Computed values

| Crystal | Symmetry | Case | Method | Remark | EA [eV] | lab value |
|---|---|---|---|---|---|---|
| Cs$_{2}$In$_{2}$As$_{2}$S | - | film, in (110) orientation,, thickness t ≈ 12 Å (ordered-cell indices), Rb substitution at the outermost Cs sites | LDA | - | 2.53 | - |
| α-cristobalite SiO$_{2}$(101) | - | 12.3 Å thick layer | v2-sregTM | - | 2.68 | SiO2 (amorphous): electron affinity = 0.9 eV (300 K, approximate) |
| Sr$_{2}$AuBi | - | film, in (110) orientation,, approximately 8 Å thick, with Sb on the outermost Bi sites | r2SCAN | - | 2.89 | - |
| Ca$_{2}$NF(001) | Fd$\bar{3}$m, cubic | 7.4 Å thick layer | r2SCAN+D3(BJ) | - | 1.39 | - |
| CaSn$_{2}$Te$_{3}$ | - | film, in (001) orientation,, roughly 13 Å in thickness, corresponding to a {110} face of the cubic parent | HSE06 | - | 4.47 | - |
| SrBiO$_{3}$ | - | film, in (11$\bar{2}$0) orientation,, thickness t ≈ 12 Å (ordered-cell indices), Se substitution at the outermost O sites | PBEsol | - | 5.27 | - |
| Ag$_{2}$CdSiS$_{4}$(100) | I$\bar{4}$2m, tetragonal | 13.8 Å thick layer | SCAN+rVV10 | - | 5.25 | - |
| ordered Cs$_{0.2}$Rb$_{0.8}$Br(100) | I4/mmm, tetragonal | 9.8 Å thick layer | r2SCAN+D3(BJ) | - | 1.17 | - |
| HfZr2S3Se3 | Cm | sheet, 2 layers | TASK | doubtful | 4.76 | - |
| CaZrP$_{2}$(11$\bar{2}$0) | R3m, rhombohedral | 7.6 Å thick layer | LDA | - | 3.99 | - |
| SbSeCl | R$\bar{3}$m, rhombohedral | two-dimensional crystal, layer count 2 | r2SCAN+D4 | - | 4.48 | - |
| Pb$_{4}$SnS$_{5}$(100) | I4/m, tetragonal | 9.3 Å thick layer | HISS+SOC | doubtful: the cells may differ in a second way, such as a distortion that only some of them made, so their differences needn't come from the stated change | 3.53 | - |